With scalar-relativistic r²SCAN, we obtain for a pair of neutral Cu and W atoms in vacuum (pair potential normalized to the Coulomb repulsion of the bare nuclei, lowest electronic state obtained) (remark: not checked against measurements) an interatomic screening function at 0.35 Å separation of 0.0860, an interatomic screening function at 0.4 Å separation of 0.0662, an interatomic screening function at 0.45 Å separation of 0.0520, an interatomic screening function at 0.5 Å separation of 0.0414, an interatomic screening function at 0.6 Å separation of 0.0265 and an interatomic screening function at 0.7 Å separation of 0.0167.
Calculations on the aqueous cleavage of the Si-Si bond of Si(SiH3)2(OH)-SiH3 (a cluster model of silicon) by HF (4 further explicit waters, etchant at 1 mol/L, associative path) with LC-ωPBE-D3(BJ)/SMD//B3LYP-D4 (remark: this method missed its lab check) yield an activation free energy at 25 °C (largest rise from the reactants or any earlier minimum) of 109.8 kJ/mol and a lg(k/s⁻¹) per bond from Eyring theory at 25 °C and c(etchant) = 1 mol/L of -6.4.
Calculations on a pair of neutral Ne and Te atoms in vacuum (lowest unrestricted SCF solution located) with scalar-relativistic Hartree-Fock (remark: unlike r2SCAN's) yield a 2M_S at R = 0.3 Å of 0.00 and a 2M_S at R = 2 Å of 2.
With rev-vdW-DF2, we obtain for BO* dissociation to B* and O* on the Al/Sc-terminated Al3Sc(111) surface (remark: this method missed its lab check; the saddle has no imaginary mode on a rigid slab; the surface itself rearranges) a reaction barrier measured from the adsorbed reactant of 0.53 eV.
Calculations on an O atom (bonded to 2 Ga and 1 Zn; 3.16 Å from the defect) at an O vacancy (charge +2; the missing O was bonded to 1 Ga and 2 Zn; nearest metals Zn at 2.6 Å, Zn at 2.8 Å, Zn at 2.9 Å, Ga at 2.9 Å and Ga at 3.5 Å) in non-crystalline InGaZnO4 with LAK on r²SCAN geometries (remark: such values missed their lab check; a learned potential made the glass) yield a ¹⁷O quadrupole coupling constant (C_Q) of 5.58 MHz.
With r²SCAN + a Boltzmann size-effect model, we obtain for Li2RhAl [F-43m] ((111)-oriented single crystal, current direction [10-1], completely diffuse boundary scattering at the surfaces) (remark: not checked against measurements; its bulk resistivity comes from a calculation that missed its lab check) a resistivity at 295 K for a film thickness of 5 nm of 15.6 micro-ohm cm, a resistivity at 295 K for a film thickness of 10 nm of 11.6 micro-ohm cm and a resistivity at 295 K for a film thickness of 20 nm of 9.40 micro-ohm cm.
Calculations on interstitial Mo diffusion in NbC [Fm-3m] with r²SCAN (remark: not checked against measurements) yield an activation energy for migration in three dimensions of 0.31 eV and a transition-state solution energy of Mo, highest saddle, vs. elemental bulk Mo of 9.65 eV.
With r²SCAN, we obtain for an In atom (bonded to 7 O; 3.31 Å from the defect) at interstitial H (charge -1; as H on metal; nearest metals Ga at 1.7 Å, In at 2.0 Å, Ga at 2.7 Å, In at 3.3 Å and In at 3.3 Å) in amorphous In-Ga-O with In:Ga = 1:1 (remark: such values missed their lab check, which had only other elements; a learned potential made the glass; usually not the lowest form at this charge) a ¹¹⁵In quadrupolar coupling constant C_Q of -161 MHz and an EFG asymmetry parameter η of 0.48.